DFT results

Re4Pt5Pb (Cmmm) by PBE → calculated density 19.76 g/cm^3, E_hull (compound itself excluded from the hull) 112 meV per atom, cohesive energy (E_coh) 6.26 eV per atom, electronic density of states at the Fermi level N(EF) 0.56 per eV per atom
VOBr2 (C2) by r2SCAN+rVV10 → total magnetic moment per atom 0.00 μ_B/atom
CsBa2LaS4 (Cmmm) by r2SCAN+rVV10 → total magnetic moment per atom 0.00 μ_B/atom
KPaO3 (Pm-3m) by r2SCAN → total magnetic moment per atom 0.00 μ_B/atom
MnCoSi4 (Pmmm) by r2SCAN → volume per atom 12.5 Å3/atom
K3GdF6 (P21/c) by r2SCAN+rVV10 → volume per atom 18.4 Å3/atom
K2HgTe2 (Pbam) by r2SCAN+rVV10 → volume per atom 38.2 Å3/atom
Ca(OH)Br (P3m1) by rev-vdW-DF2 → calculated density 3.29 g/cm^3
Ba2ZnN2 (I4/mmm) by r2SCAN → formation energy per atom -0.61 eV per atom
GdPdTl (P-62m) by r2SCAN → formation energy per atom -0.69 eV per atom
MoNiBe (Cmcm) by r2SCAN → shear modulus G 121 GPa, Young's modulus (Y) 311 GPa
BiCu3S3 (R3c) by r2SCAN → shear modulus G 19 GPa, Young's modulus (Y) 51 GPa
Rb2PdC2 (P-3m1), compare: mixture by LDA against the same mixture → LDA energy relative to the mixture of competing phases 104 meV per atom
ScCoSi (P-62m) by r2SCAN → volume per atom 14.8 Å3/atom
SrMgTiO4 (P2/c) by r2SCAN → volume per atom 13.1 Å3/atom
SmIrSi3 (I4mm) by r2SCAN → calculated density 8.14 g/cm^3, E_hull (compound itself excluded from the hull) -25 meV per atom, electronic density of states at the Fermi level N(EF) 0.27 per eV per atom
Ni2ZnGa (Fm-3m), without spin polarization by r2SCAN → shear modulus G 41 GPa, Young's modulus (Y) 115 GPa
NaTiVO4 (P21/m) by r2SCAN → volume per atom 12.2 Å3/atom
TlF3 (Pnma) by r2SCAN+rVV10 → shear modulus G 37 GPa, Young's modulus (Y) 98 GPa
Li4TiO4 (Fmm2) by r2SCANh → computed min. direct gap 6.27 eV, calculated density 2.58 g/cm^3, E_hull (compound itself excluded from the hull) 44 meV per atom
LaSbTe (Pnma) by r2SCAN → calculated density 6.73 g/cm^3, E_hull (compound itself excluded from the hull) 27 meV per atom, cohesive energy (E_coh) 4.37 eV per atom
Hf2Ta2N3 (R-3m), without spin polarization by r2SCAN → shear modulus G 133 GPa, Young's modulus (Y) 346 GPa
Rb2PtP2 (Cmcm) by PBE → total magnetic moment per atom 0.00 μ_B/atom
LuAlO3 (Imma) by HSE06 → computed min. direct gap 6.25 eV